Calculated properties

At the DFT (r2SCAN) level, Y$_2$CSe (space group R$\bar{3}$m) shows an yttrium phonon band centre of 159 cm⁻¹, a carbon phonon band centre of 379 cm⁻¹ and a selenium phonon band centre of 152 cm⁻¹.
At the r²SCAN+U+rVV10 level, VBr$_2$ (space group P$\bar{3}$m1) shows a vanadium phonon band centre of 196 cm⁻¹ and a bromine phonon band centre of 125 cm⁻¹.
At the r²SCAN+U level, Rb$_2$NaVOF$_5$ (space group I4mm) shows a rubidium phonon band centre of 91 cm⁻¹, a sodium phonon band centre of 206 cm⁻¹, a vanadium phonon band centre of 353 cm⁻¹, an oxygen phonon band centre of 426 cm⁻¹ and a fluorine phonon band centre of 265 cm⁻¹.
At the DFT (r2SCAN) level, SmScSi (space group I4/mmm) shows a samarium phonon band centre of 98 cm⁻¹, a scandium phonon band centre of 176 cm⁻¹ and a silicon phonon band centre of 233 cm⁻¹.
At the r²SCAN+rVV10 level, rhombohedral BiI$_3$ (space group R$\bar{3}$) shows a bismuth phonon band centre of 75 cm⁻¹ and an iodine phonon band centre of 72 cm⁻¹.
At the DFT (r2SCAN) level, BiP4O12 (space group C2/c) shows a DOS-weighted average phonon frequency ω$_{av}$ of 508 cm⁻¹, a T$_D$ derived from the average phonon frequency of 975 K, a widest gap in the phonon density of states of 99 cm⁻¹, a zero-point energy (ZPE) of 94.6 meV/atom and a c$_v$ at 298 K of 0.513 kJ/(kg K).
At the r²SCAN+rVV10 level, HgCd$_4$Te$_5$ (space group R3m) shows a mercury phonon band centre of 59 cm⁻¹, a cadmium phonon band centre of 95 cm⁻¹ and a tellurium phonon band centre of 107 cm⁻¹.
At the DFT (r2SCAN) level, Tl$_2$P$_2$S$_6$ (space group Immm) shows a thallium phonon band centre of 33 cm⁻¹, a phosphorus phonon band centre of 397 cm⁻¹ and a sulfur phonon band centre of 225 cm⁻¹.